DFT results

With RPBE + a wind-force scattering model, we obtain for the migration of a substitutional Ti impurity atom into a neighboring V_Ru in elemental ruthenium [P6₃/mmc, no. 194] (2.7 Å hop along (1, 1, 0) in fractional coordinates) (remark: the same calculation in r2SCAN missed its lab check; its sign is often wrong in transition metals) an electron-wind coefficient K = Z*_wind ρ for current along the jump (negative for a push along the electron flow) of 77 μΩ-cm.

With r²SCAN + a wind-force scattering model, we obtain for the migration of a substitutional Mo impurity atom into a neighboring V_Au in gold [Fm-3m, no. 225] (2.92 Å hop along (0, 0.5, 0.5) in fractional coordinates) (remark: this method missed its lab check; the functionals differ widely; not relaxed in its magnetic state; may depend on the cell's size) an electron-wind coefficient K = Z*_wind ρ for current along the jump (negative for a push along the electron flow) of -269 μΩ-cm.

Calculations on the migration of a substitutional Ge impurity atom into a neighboring V_Mo in molybdenum [Im-3m, no. 229] (2.73 Å hop along (0.5, 0.5, 0.5) in fractional coordinates) with LAK + a wind-force scattering model (remark: the same calculation in r2SCAN missed its lab check; its sign is often wrong in transition metals) yield an electron-wind coefficient K = Z*_wind ρ for current along the jump (negative for a push along the electron flow) of 69 μΩ-cm.

With PBEsol + a wind-force scattering model, we obtain for the jump of one host Al atom into a neighboring Al vacancy in Zr4Al3 [P6/mmm] (2.72 Å jump with fractional vector 0.5, 0.5, 0) (remark: the same calculation in r2SCAN missed its lab check; its sign is often wrong in transition metals) an electron-wind coefficient K = Z*_wind ρ for current along the jump (negative for a push along the electron flow) of 24 μΩ-cm.